Computed values

crystal & symmetry & system & functional & mean atomic volume [Å³ per atom] \\
\hline
ZnCuAgSiSe$_{4}$ & I$\bar{4}$, #82 & - & DFT-LDA & 22 \\
AuAgMgGeS$_{4}$ & I$\bar{4}$, #82 & - & r²SCAN & 22 \\
ordered Rb$_{0.5}$Li$_{0.5}$GaS$_{2}$ & I$\bar{4}$, #82 & ε$_{biax}$ = +2% in the (100) plane & PET-OMAD-S (machine-learned potential) & 24 \\
PbMg4SeTe4 & I4/mmm & - & SCAN+rVV10 & 27 \\